Computed values

r2SCAN+rVV10 predicts that the Ni (100) [Fm$\bar{3}$m]/NdBO$_{3}$ (101) [Pnma] interface has a shortest distance across of 1.98 Å and an interface dipole of 1.93 eV.

r2SCAN+rVV10 gives the PdSi (111) [Pnma]/BAsO$_{4}$ (100) [I$\bar{4}$] interface a shortest distance across of 1.60 Å and an interface dipole of -0.91 eV.